| crystal | symmetry | method | remark | result |
|---|---|---|---|---|
| rhombohedral ordered Ga0.5Al0.5O | R-3m | PET-MAD-S 1.6 (machine-learned potential) | without LO-TO splitting | highest optical phonon frequency at Γ 778 cm⁻¹ |
| Ti2NiAg | Fm-3m | PBEsol+SOC | - | calculated band gap 0.00 eV |
| monoclinic KNaHOCl | Pm | MACE-MPA-0 (machine-learned potential) | - | formation energy from the elements -1.67 eV atom⁻¹ |
| orthorhombic Cs3H2F | Immm | DFT (LDA) | doubtful: it includes the strain energy of another functional's geometry | formation energy from the elements -1.12 eV atom⁻¹ |